Formula  Symmetry  experiment  Functional  Result
TlThN  P4/nmm, No. 129  -  DFT (r2SCAN)  density 10.51 g/cm3; ΔE vs. competing phases -113 meV atom⁻¹; cohesive energy of the solid 5.54 eV/atom; density of states at the Fermi level 0.45 per eV per atom
SbB3O6  C2, No. 5  -  DFT (r2SCAN)  density 3.76 g/cm3; ΔE vs. competing phases -26 meV atom⁻¹; cohesive energy of the solid 6.10 eV/atom
NaCaScBr6  Cc, No. 9  -  r2SCAN+rVV10  density 3.58 g/cm3; cohesive energy of the solid 3.83 eV/atom
LiAl3B2O8  Pmc21  -  DFT (r2SCAN)  density 3.48 g/cm3; cohesive energy of the solid 6.34 eV/atom
LiBiTeO6  R3, No. 146  -  optB86b-vdW  density 5.93 g/cm3; ΔE vs. competing phases 179 meV atom⁻¹
Nd2O2Se (neodymium oxyselenide)  P-3m1, No. 164  -  DFT (r2SCAN)  density 6.78 g/cm3; ΔE vs. competing phases -119 meV atom⁻¹
Rh2S3  Pbcn  density = 6.4 g/cm³ (298 K), cohesive energy = 4.61 eV per atom  DFT (r2SCAN)  density 6.37 g/cm3; ΔE vs. competing phases -22 meV atom⁻¹; cohesive energy of the solid 4.57 eV/atom
AcSnI  C2/m  -  r2SCAN+rVV10  density 6.60 g/cm3; cohesive energy of the solid 4.08 eV/atom; density of states at the Fermi level 0.311 per eV per atom